{"formula": "the third intermediate in the aqueous cleavage of the Si-O bond of SiF3-OAs(OH)2 (a cluster model of arsenic-doped oxide) by water", "case": "3 further explicit waters, in pure water, associative path; at this point: adduct", "xc": "B3LYP-D4/C-PCM", "internuclear distance of the scissile Si–O bond to the leaving group [Å]": 1.723}
{"formula": "ZB InP", "case": "Se_P, BTE-RTA, T = 300 K, q = +1, n_def = 1e20 cm⁻³, carrier-phonon scattering not included", "xc": "r2SCAN + T-matrix and Boltzmann transport", "remark": "this method missed its lab check on dopants that give free carriers; the defect's scattering is probably a little low", "frequency up to which the spectral thermal conductivity integrates to 50% of κ_lat [THz]": 1.3, "phonon mean free path at 50% cumulative thermal conductivity [nm]": 370}
{"formula": "bare TiN(100)", "case": "(benzene)(1,3-cyclohexadiene)ruthenium adsorbed on a full inhibitor layer of bis(dimethylamino)dimethylsilane (bound by SiMe2(NMe2)2 → SiC4H12N* + C2H6N*; 1.1 per nm²), 1.78 nm² cell", "xc": "r2SCAN+rVV10", "remark": "not checked against measurements; its electronic state is in doubt", "ΔE_ads for the molecularly adsorbed state (negative = stable) [eV]": -0.75}
{"formula": "a Ga dangling bond (backed by three N) near the interface of Al2O3 on Al0.25Ga0.75N(0001)", "case": "0.9 Å into the Al0.25Ga0.75N from interface 1, the Ga face, (0001), of Al0.25Ga0.75N against Al2O3, total charge 0, reaction: Ga-H + H′2 → Ga-H′ + HH′", "xc": "RPBE + transition-state theory with a kT/h prefactor", "remark": "one path at one site in one model; not checked against measurements", "log10 of the ZPE-corrected forward rate constant in s⁻¹ at 125 °C": 0.0, "log10 of the ZPE-corrected forward rate constant in s⁻¹ at 400 °C": 5.5, "base-10 logarithm of the reverse rate constant (s⁻¹) including zero-point energy at 125 °C": -5.3, "base-10 logarithm of the reverse rate constant (s⁻¹) including zero-point energy at 400 °C": 2.4}
{"formula": "disordered RuO2 layer on Ru(0001), with 3.8 OH per nm² (a model of ruthenium's native oxide)", "case": "full inhibitor layer of bis(dimethylamino)dimethylsilane (bound by SiMe2(NMe2)2 + H* → SiC4H12N* + C2H7N), 1.57 nm² cell, 1.9 molecules per nm²", "xc": "r2SCAN+rVV10", "remark": "this method missed its lab check on layers' densities and losses; its electronic state is in doubt; one patch of a glass that a learned potential made", "mean reaction energy per molecule [eV]": -1.26, "reaction energy for refilling the vacancy left by the most weakly bound molecule [eV]": -1.14}
{"formula": "cyclo[C(CHCH)CHCHCHCH]* -> cyclo[C(CHC)CHCHCHCH]* + H* on Al-terminated RuAl(100)", "xc": "r2SCAN+rVV10//rev-vdW-DF2", "remark": "not checked against measurements", "surface reaction energy ΔE, each adsorbate in its own cell [eV]": 0.87}
{"formula": "clean Cu(111)", "case": "reaction Hf(NMe2)4 → C8H23HfN4* + H* (by C-H scission; Hf(NMe2)4 = tetrakis(dimethylamido)hafnium) at a full inhibitor layer of pyridine (bound by pyridine → C5H4N* + ½ H2; 4.7 per nm²), less one molecule per cell,, in-plane cell area 1.48 nm²", "xc": "optB88-vdW//r2SCAN+rVV10", "remark": "not checked against measurements; a product has no bond to the surface, and might desorb", "ΔE, separated reactants → adsorbed products [eV]": 0.21}
{"formula": "H-transfer step from adsorbed CH2C(C)C(C)CH2O to the Ru(0001) surface, CH2C(C)C(C)CH2O* → CH2C(C)C(C)CHO* + H*", "xc": "rev-vdW-DF2", "length of the breaking C-H bond in the transition state [Å]": 1.59, "rigid-slab imaginary frequency at the first-order saddle point, given as a positive number [cm⁻¹]": 849, "q_ads(TS), net Bader charge [e]": -1.66, "ZPE correction to Ea,fwd [eV]": -0.18}
{"formula": "LaNi9Si2", "sg": "I41/amd", "case": "r2SCAN structure", "xc": "r2SCAN + Boltzmann transport with a constant mean free path", "remark": "this method missed its lab check; the bands' parts of the mean Hall coefficient nearly cancel, so unequal scattering could change even its sign; so anisotropic that a polycrystal's value can lie far from the mean", "apparent charge-carrier density from the modulus of the mean Hall constant at 295 K [×10²² cm⁻³]": 15.3, "Hall mobility at 295 K normalized to a 1 nm mean free path [cm²/Vs]": 0.214}
{"formula": "ScOsGe", "sg": "P-62m", "case": "r²SCAN geometry", "xc": "r2SCAN", "⟨vF⟩ [×10⁵ m/s]": 4.61}
{"formula": "aqueous cleavage of the Si-Si bond of Si(AsH2)(SiH3)(OH)-SiH3 (a cluster model of silicon with arsenic) by HF2⁻", "case": "microsolvated by 3 extra waters, 1 mol/L etchant, associative route", "xc": "ωB97M-V/SMD//B3LYP-D4", "remark": "this method missed its lab check; in ωB97M-V/SMD it lies below a neighboring minimum, so is no barrier from that side", "Gibbs free energy of TS3 (3 H transfers) relative to the separated reactants at 25 °C [kJ mol⁻¹]": 55.2}
{"formula": "free-standing (101) slab of tetragonal (P42/nmc) Hf0.5Zr0.5O2 with 5 cation layers", "case": "indexed using lattice parameters 3.6, 3.6 and 5.2 Å, alternating planes of hafnium and zirconium, uptake of 3 H2O per 45 Å² cell on each face", "xc": "one-shot HSE06 on r2SCAN+rVV10 orbitals and geometries", "remark": "not checked against measurements; it may have no barrier to the lower form; sensitive to the arrangement of H; only metastable", "ionisation energy change ΔIE from the bare film (bulk band-edge reference, two-face average) [eV]": -1.28}